Simulation summary

With r2SCAN molecular dynamics, we obtain for one impact of a neutral 25 eV Ar atom on TMS-capped α-cristobalite SiO₂(101) with 2.4 nm⁻² OSi(CH3)3 and 2.4 nm⁻² OH (incident along the normal, on a line that passes 1.79 Å from H 0.4 Å above the top and 1.19 Å from H 0.1 Å below the top, slab at 0 K, depths below the host's highest atom, negative above it) (remark: one trajectory, not a mean) a projectile depth d(t = 38.1 fs) of 0.80 angstrom, a projectile depth d(t = 44.5 fs) of 1.43 angstrom, a projectile depth d(t = 61.5 fs) of 2.79 angstrom, a projectile depth d(t = 83.7 fs) of 2.90 angstrom, a projectile depth d(t = 158.7 fs) of 1.22 angstrom and a projectile depth d(t = 259.2 fs) of -0.60 angstrom.